Calculated properties

| crystal | system | theory | Zr-O Wiberg bond order (bond to the leaving group) | intrinsic atomic orbital charge on the central Zr [e] | intrinsic atomic orbital charge on the leaving O [e] |
|---|---|---|---|---|---|
| the second intermediate in the aqueous cleavage of the Zr-O bond of Zr(OH)3-OZr(OH)3 (a cluster model of ZrO2) by HF2⁻ | 4 further explicit waters, etchant at 1 mol/L, a path on which the metal first binds the new group; at this point: with the bond whole and a new group other than water on the metal | ωB97M-V/SMD//B3LYP-D4 | 0.48 | 1.81 | -0.83 |
| third transition state in the aqueous cleavage of the Zr-O bond of Zr(OSiH3)2(OH)-OSiH3 (a cluster model of a silicate of Zr) by HF2⁻ | 3 further explicit waters, etchant at 1 mol/L, a path on which the metal first binds the new group; at this point: H transfer | ωB97M-V/SMD//B3LYP-D4 | 0.39 | 1.74 | -0.94 |
| fourth transition state in the aqueous cleavage of the Zr-O bond of Zr(OH)3-OZr(OH)3 (a cluster model of ZrO2) by two HF | 3 further explicit waters, etchant at 1 mol/L, its parts already together, a path on which the metal first binds the new group; at this point: 2 H transfers | ωB97M-V/SMD//B3LYP-D4 | 0.31 | 1.80 | -0.77 |